Calculated properties

Na3Dy2BiTe6 [#12]
functional: r²SCAN+rVV10 shifted to the HSE06 gap
remark: 4f levels left out
calculated onset above band gap: 0.29 eV
onset of direct absorption at 10 per μm: 2.88 eV
direct absorption at 589 nm: 0.00 per μm
efficiency of an ideal solar cell 0.5 μm thick by direct absorption: 6.4 %

SrCuCrSe3 [P21/m]
functional: r²SCAN shifted to the HSE06 gap
calculated onset above band gap: 0.13 eV
onset of direct absorption at 10 per μm: 2.11 eV
direct absorption at 589 nm: 9.9 per μm
efficiency of an ideal solar cell 0.5 μm thick by direct absorption: 26.2 %

CsAuTe [Pmma]
functional: r²SCAN+rVV10 shifted to the HSE06 gap
calculated onset above band gap: 0.51 eV
onset of direct absorption at 10 per μm: 2.67 eV
direct absorption at 589 nm: 0.076 per μm
efficiency of an ideal solar cell 0.5 μm thick by direct absorption: 13.2 %

RbKZn2P2 [P-3m1]
functional: r²SCAN+rVV10 shifted to the HSE06 gap
calculated onset above band gap: 0.06 eV
onset of direct absorption at 10 per μm: 2.60 eV
direct absorption at 589 nm: 2.2 per μm
efficiency of an ideal solar cell 0.5 μm thick by direct absorption: 26.2 %

MgGeP2 (magnesium germanium phosphide) [#122]
functional: r²SCAN shifted to the HSE06 gap
calculated onset above band gap: 0.66 eV
onset of direct absorption at 10 per μm: 2.92 eV
direct absorption at 589 nm: 0.00 per μm
efficiency of an ideal solar cell 0.5 μm thick by direct absorption: 6.1 %

TiNF [P4/nmm]
functional: r²SCAN shifted to the HSE06 gap
calculated onset above band gap: 0.72 eV
onset of direct absorption at 10 per μm: 2.31 eV
direct absorption at 589 nm: 0.00 per μm
efficiency of an ideal solar cell 0.5 μm thick by direct absorption: 10.8 %

Rb6O2Se [P31m]
functional: r²SCAN+rVV10 shifted to the HSE06 gap
calculated onset above band gap: 0.30 eV
onset of direct absorption at 10 per μm: 3.60 eV
direct absorption at 589 nm: 0.00 per μm
efficiency of an ideal solar cell 0.5 μm thick by direct absorption: 9.1 %

Mn2Ti3Sb(PO4)6 [#146]
functional: r²SCAN+U shifted to the HSE06 gap
calculated onset above band gap: 0.08 eV
onset of direct absorption at 10 per μm: 2.33 eV
direct absorption at 589 nm: 0.037 per μm
efficiency of an ideal solar cell 0.5 μm thick by direct absorption: 9.1 %

SrYAuSe2S [#63]
functional: r²SCAN shifted to the HSE06 gap
calculated onset above band gap: 0.19 eV
onset of direct absorption at 10 per μm: 3.16 eV
direct absorption at 589 nm: 0.28 per μm
efficiency of an ideal solar cell 0.5 μm thick by direct absorption: 16.3 %

CaW(PO4)2 [#12]
functional: r²SCAN+U shifted to the HSE06 gap
calculated onset above band gap: 1.65 eV
onset of direct absorption at 10 per μm: 4.15 eV
direct absorption at 589 nm: 0.062 per μm
efficiency of an ideal solar cell 0.5 μm thick by direct absorption: 1.5 %

Sr2GaAsTe5 [#36]
functional: r²SCAN+rVV10 shifted to the HSE06 gap
calculated onset above band gap: 0.40 eV
onset of direct absorption at 10 per μm: 1.91 eV
efficiency of an ideal solar cell 0.5 μm thick by direct absorption: 21.5 %

K2Er2NpSe6 [#12]
functional: r²SCAN+rVV10 shifted to the HSE06 gap
remark: 4f levels left out
calculated onset above band gap: 0.31 eV
onset of direct absorption at 10 per μm: 3.13 eV
direct absorption at 589 nm: 0.00 per μm
efficiency of an ideal solar cell 0.5 μm thick by direct absorption: 7.7 %

TmScO2Te [#11]
functional: r²SCAN shifted to the HSE06 gap
remark: 4f levels left out
calculated onset above band gap: 1.10 eV
onset of direct absorption at 10 per μm: 3.86 eV
direct absorption at 589 nm: 0.00 per μm
efficiency of an ideal solar cell 0.5 μm thick by direct absorption: 1.9 %

MnS6F2 [#12]
functional: r²SCAN+rVV10 shifted to the HSE06 gap
calculated onset above band gap: 0.38 eV
onset of direct absorption at 10 per μm: 3.52 eV
direct absorption at 589 nm: 0.00 per μm
efficiency of an ideal solar cell 0.5 μm thick by direct absorption: 5.6 %

Tl3At2Br [#71]
functional: r²SCAN shifted to the HSE06 gap + spin-orbit coupling
calculated onset above band gap: 0.03 eV
onset of direct absorption at 10 per μm: 2.23 eV
direct absorption at 589 nm: 7.5 per μm
efficiency of an ideal solar cell 0.5 μm thick by direct absorption: 28.9 %

K2AgCr2O8·2H2O [#2]
functional: r²SCAN shifted to the HSE06 gap
calculated onset above band gap: 0.03 eV
onset of direct absorption at 10 per μm: 2.32 eV
direct absorption at 589 nm: 0.00 per μm
efficiency of an ideal solar cell 0.5 μm thick by direct absorption: 7.6 %

PbSnIBr3 [#63]
functional: r²SCAN+rVV10 shifted to the HSE06 gap
calculated onset above band gap: 0.36 eV
onset of direct absorption at 10 per μm: 3.45 eV
direct absorption at 589 nm: 0.00 per μm
efficiency of an ideal solar cell 0.5 μm thick by direct absorption: 8.2 %

TaOI2Cl [#12]
functional: r²SCAN+rVV10 shifted to the HSE06 gap
calculated onset above band gap: 0.36 eV
onset of direct absorption at 10 per μm: 2.72 eV
direct absorption at 589 nm: 0.088 per μm
efficiency of an ideal solar cell 0.5 μm thick by direct absorption: 14.9 %

vysotskite (palladium sulfide)
functional: r²SCAN shifted to the HSE06 gap
calculated onset above band gap: 0.22 eV
onset of direct absorption at 10 per μm: 1.75 eV
direct absorption at 589 nm: 28 per μm
efficiency of an ideal solar cell 0.5 μm thick by direct absorption: 22.8 %

Fe2V3P6O24Te [#1]
functional: r²SCAN+U shifted to the HSE06 gap
calculated onset above band gap: 0.00 eV
onset of direct absorption at 10 per μm: 1.81 eV
direct absorption at 589 nm: 0.47 per μm
efficiency of an ideal solar cell 0.5 μm thick by direct absorption: 15.9 %

CsLiIrF6 [P312]
functional: r²SCAN shifted to the HSE06 gap
calculated onset above band gap: 0.05 eV
onset of direct absorption at 10 per μm: 6.00 eV
direct absorption at 589 nm: 0.00 per μm
efficiency of an ideal solar cell 0.5 μm thick by direct absorption: 4.5 %

TlBiSe2 [R-3m]
functional: r²SCAN+rVV10 shifted to the HSE06 gap
calculated onset above band gap: 0.49 eV
onset of direct absorption at 10 per μm: 1.74 eV
direct absorption at 589 nm: 22 per μm
efficiency of an ideal solar cell 0.5 μm thick by direct absorption: 11.4 %

Ag3TeSe3Cl [#160]
functional: r²SCAN+rVV10 shifted to the HSE06 gap
calculated onset above band gap: 0.35 eV
onset of direct absorption at 10 per μm: 2.33 eV
direct absorption at 589 nm: 0.013 per μm
efficiency of an ideal solar cell 0.5 μm thick by direct absorption: 15.2 %

Cs3LaNp2Te6 [#12]
functional: r²SCAN+rVV10 shifted to the HSE06 gap
calculated onset above band gap: 0.18 eV
onset of direct absorption at 10 per μm: 2.24 eV
direct absorption at 589 nm: 5.4 per μm
efficiency of an ideal solar cell 0.5 μm thick by direct absorption: 21.0 %

K2SiP2 [#72]
functional: r²SCAN+rVV10 shifted to the HSE06 gap
calculated onset above band gap: 0.60 eV
onset of direct absorption at 10 per μm: 3.06 eV
direct absorption at 589 nm: 0.00 per μm
efficiency of an ideal solar cell 0.5 μm thick by direct absorption: 7.7 %

PrP5 (praseodymium pentaphosphide) [#11]
functional: r²SCAN shifted to the HSE06 gap
remark: 4f levels left out
calculated onset above band gap: 0.93 eV
onset of direct absorption at 10 per μm: 2.21 eV
direct absorption at 589 nm: 8.2 per μm
efficiency of an ideal solar cell 0.5 μm thick by direct absorption: 6.6 %

low-temperature argyrodite Li6AsS5I
functional: r²SCAN shifted to the HSE06 gap
calculated onset above band gap: 0.86 eV
onset of direct absorption at 10 per μm: 4.00 eV
direct absorption at 589 nm: 0.00 per μm
efficiency of an ideal solar cell 0.5 μm thick by direct absorption: 5.6 %

Sm3OsO7 [#63]
functional: r²SCAN shifted to the HSE06 gap
remark: 4f levels left out
calculated onset above band gap: 0.14 eV
onset of direct absorption at 10 per μm: 2.94 eV
direct absorption at 589 nm: 0.00 per μm
efficiency of an ideal solar cell 0.5 μm thick by direct absorption: 8.5 %

Cs2RbGe2Cl7 [#12]
functional: r²SCAN+rVV10 shifted to the HSE06 gap
calculated onset above band gap: 0.02 eV
onset of direct absorption at 10 per μm: 3.35 eV
direct absorption at 589 nm: 0.00 per μm
efficiency of an ideal solar cell 0.5 μm thick by direct absorption: 10.6 %

Ru2OF5 [#152]
functional: r²SCAN shifted to the HSE06 gap
calculated onset above band gap: 0.04 eV
onset of direct absorption at 10 per μm: 1.81 eV
direct absorption at 589 nm: 32 per μm
efficiency of an ideal solar cell 0.5 μm thick by direct absorption: 27.1 %

Rb4US5 [#87]
functional: r²SCAN shifted to the HSE06 gap + spin-orbit coupling
calculated onset above band gap: 0.25 eV
onset of direct absorption at 10 per μm: 2.17 eV
direct absorption at 589 nm: 6.2 per μm
efficiency of an ideal solar cell 0.5 μm thick by direct absorption: 18.9 %

Na2CdTe2 [#72]
functional: r²SCAN+rVV10 shifted to the HSE06 gap
calculated onset above band gap: 0.10 eV
onset of direct absorption at 10 per μm: 3.01 eV
direct absorption at 589 nm: 0.00 per μm
efficiency of an ideal solar cell 0.5 μm thick by direct absorption: 15.2 %